According to PW6B95-D3(BJ)//ωB97X-D3(BJ), the gas-phase protolysis MoO2I2 + HN(CH3)2 → MoO2(N(CH3)2)I + HI (remark: the same calculation in ωB97M-V missed its lab check on transition metals' reaction enthalpies) has a reaction enthalpy at 298 K of 13.8 kJ/mol.

According to HSE06 on r2SCAN+rVV10 geometries, polar orthorhombic ZrO2 (space group 29) with a cation-site Ce fraction of 12.5% (clamped to the polar phase's (111) plane at +2% biaxial strain, in its own lowest orientation, one quasi-random Zr28Ce4O64 cell) (remark: not checked against measurements) has an energy relative to the polar Pca21 film of 0.0 meV per formula unit.

According to r2SCAN+rVV10, a bilayer of GaSe-type In2SSe (S-In-In-Se from the bottom) with its upper layer shifted 5/12 of the cell's long diagonal from AbbA AbbA stacking (sites lettered from the bottom, anions in capitals, AbbA BccB is at 1/3) (remark: not checked against measurements) has an energy relative to AbbA BccB stacking of 10.98 meV per unit cell, an interlayer spacing between the facing atomic planes of 3.144 Å and an electrostatic potential step (vacuum above minus below) of 329.8 mV.

At the r2SCAN+rVV10//rev-vdW-DF2 level, the decomposition of surface-bound CHC(O)CCHO to surface-bound CHCC(CH)O and oxygen adatom on Ir(100) (remark: the same calculation in rev-vdW-DF2 missed its lab check; the barrier may be too low, as DFT didn't follow the whole path) shows an activation barrier from the adsorbed reactant of 1.16 eV.

At the B3LYP-D4/C-PCM with no outer waters level, the [Ce(C6H12NO4)(H2O)4]²⁺ complex in water (distorted dodecahedral, doublet, ligand bound by 2 alcohol OH, 1 amine N and 1 carboxyl O, protonated at coordinated alcohol O ×2; ligand, in any protonation state: bicinate) shows a bond length from Ce to the ligand's carboxyl O of 2.372 Å, a shortest bond length from Ce to the ligand's alcohol OH of 2.557 Å, a longest bond length from Ce to the ligand's alcohol OH of 2.591 Å, a bond length from Ce to the ligand's amine N of 2.787 Å, a shortest bond length from Ce to water of 2.559 Å and a longest bond length from Ce to water of 2.624 Å.

According to HSE06-D3//r2SCAN+rVV10, WF6 adsorbed on GaAs(110) carrying a single OH on every top-layer Ga and a single H on every top-layer As (coverage 0.74 per nm², reacted: WOF6 (with O from the surface, on Ga)) (remark: not checked against measurements; the surface is metastable, as it has a lower form; other products may be lower) has a reactive adsorption energy from the gas (negative if exothermic) of -1.47 eV.

At the PBEsol on HSE06 geometries level, Ga on Al's site next to O on N's site in wurtzite AlN [P63mc] (charge 0, spin 1/2, about Cs symmetry, nucleus: N with 3 Al at 1.87 to 1.89 Å and 1 Ga at 1.96 Å, 1.96 Å from the atom with the most spin, mean of 2 alike) (remark: this charge is never the stable one) shows an isotropic ¹⁴N hyperfine coupling a of 24.6 MHz, an axial ¹⁴N hyperfine coupling b (A∥ = a + 2b) of 2.30 MHz, a quadrupole coupling eQVzz/h of ¹⁴N of 1.14 MHz and a net spin on the atom (in its Voronoi cell) of 0.055 electrons.

According to rev-vdW-DF2, the reaction Ni(EtCp)2(g) + SiCl4(g) + H2(g) → NiSi(s) + 2 cyclo[C(CHCH3)CHCHCHCH](g) + 4 HCl(g) (remark: this method missed its lab check, putting depositions too far uphill) has an electronic reaction energy of 3.38 eV, a reaction free energy with each gas at 1 bar (200 °C) of 0.90 eV, a reaction free energy with each gas at 1 bar (300 °C) of 0.44 eV and a reaction free energy with each gas at 1 bar (400 °C) of -0.02 eV.

According to r2SCAN+rVV10//rev-vdW-DF2, the sublimation of 1/2 Pt2(CO)2Cl4(s) to PtCCl2O(g) (molecular crystal, space group P42/m, 2 formula units per primitive cell) (remark: the same calculation in rev-vdW-DF2 missed its lab check on differences between like compounds) has a static sublimation energy (no vibrations) of 170.8 kJ/mol and a sublimation enthalpy at 298 K of 165.3 kJ/mol.

According to HSE06-D3//r2SCAN+rVV10, MoCl5 adsorbate on a bare β-Si3N4(0001) slab (coverage 0.67 per nm², intact) (remark: not checked against measurements; partly dissociated, with a bond stretched by over 18%; the gap nearly closes, so it's sensitive to the cell and method; the surface is metastable, as it has a lower form; at best metastable, as a reacted form is lower in r2SCAN+rVV10) has an adsorption energy (negative if bound) of -3.94 eV.

According to ωB97M-V//r2SCAN+rVV10, the reaction Zr(OH)* + F* + H2O(g) → Zr(OH)2* + HF(g) at a top Zr atom (originally bonded to 6 F; already out on the surface, 6.4 Å from its lattice site) on fluorinated monoclinic ZrO2(-111) surface at a F coverage of 18.0 nm⁻² (in a rebuilt form of the surface, 1.33 nm² cell) (remark: not checked against measurements; a state may be metastable; includes a rearrangement of the surface; the surface has many rebuilt forms, and lower ones may exist; the surface is metastable, as it has a lower form) has a reaction energy of the ligand's uptake of 0.04 eV.

According to r2SCAN+rVV10//rev-vdW-DF2, H2O* dissociation to OH* and H* on the Al/Rh-terminated RhAl(110) surface at a preadsorbed AlCl coverage of 3.0 nm⁻² (1.01 nm² cell) (remark: the same calculation in rev-vdW-DF2 missed its lab check on clean surfaces' barriers; the search may have missed a lower arrangement of the layer; any barrier to entering the layer is left out) has an energy of the transition state relative to the gas-phase reactant of -0.14 eV.

According to PBEsol (partly with r2SCAN force constants) + T-matrix and Boltzmann transport, Pb on Ga's site in ZnInGaO4 [R3m] (ordered model, charge +1, no free-carrier scattering, 1e20 defects/cm³) (remark: the same calculation in r2SCAN missed its lab check on dopants that give free carriers; the defect's scattering is probably a little low; the real, disordered material conducts heat much less well) has a mean phonon-defect scattering rate (0.5 THz) of 0.037 ns⁻¹, a mean phonon-defect scattering rate (1 THz) of 0.79 ns⁻¹, a mean phonon-defect scattering rate (1.5 THz) of 7.6 ns⁻¹, a mean phonon-defect scattering rate (2 THz) of 59 ns⁻¹, a mean phonon-defect scattering rate (3 THz) of 63 ns⁻¹ and a mean phonon-defect scattering rate (4 THz) of 37 ns⁻¹.

At the PBEsol at r2SCAN's lattice level, a chlorine–carbon defect pair (Cl_O–C_Al) in sapphire (Al2O3) (charge +1, C1 symmetry, local vibrational mode: the 3rd highest of 3) (remark: its lab check passed, but had no case like this; may lie within the host's longitudinal optical band) shows a harmonic wavenumber of 888 cm-1.

At the PBEsol ΔSCF on r2SCAN+rVV10 geometries level, a Mg atom (in C5H5Mg; bonded to 5 C, and to 2 Cl of the surface) of reacted MgCp2 (turned into C10H10ClMg (with Cl from the slab, on Cl and Si)) on Cl:Si0.5Ge0.5(100)-(2×1) with both atoms of every dimer singly Cl-terminated (coverage 0.82 per nm²) (remark: its lab check passed, but had no case like this; one random arrangement of the alloy; its calibration, in a metal, may not carry over; other products may be lower) shows a core-level Mg 2p3/2 binding energy (from the vacuum level of the adsorbate-free surface, calibrated to one measured line) of 56.00 eV.

According to r2SCAN molecular dynamics, the recoil ejection of Cu from the surface of pristine Cu(111) after an uptake of 9.1 F atoms nm⁻² (kick along the outward normal to the Cu atom, which has 9 Cu-Cu and 2 Cu-F bonds to the surface and lies 1.33 Å below the highest atom, 0.66 nm² cell at 0 K) (remark: not checked against measurements; may be off, as the trajectory didn't conserve energy well) has an outward kinetic energy left to the Cu once it has escaped (estimated after a recoil of 5.908 eV) of 0.13 eV.